First-principles data

Compound, Space group, Theory, Incompressibility [GPa]
GaIr16Si15, Cm, r2SCAN, 221
La3AlBr3, Pm-3m, r2SCAN+rVV10, 45
RuLiSb, P4/nmm, r2SCAN, 54
Hf2ZnB2, P-6m2, r2SCAN, 149
GdIn3, Pm-3m, r2SCAN, 60
In2Te2S, Cc, r2SCAN+rVV10, 28
BiAl2P, I-42d, r2SCAN+rVV10, 66
langasite-type Zn3La3Ge2SbO14, -, r2SCAN, 118
Zr3YN, Pmn21, r2SCAN, 91
La5AsS4, C2/m, r2SCAN+rVV10, 83
Au2Cu, I4/mmm, r2SCAN, 154
YW15Rh48, Fmm2, PBEsol, 310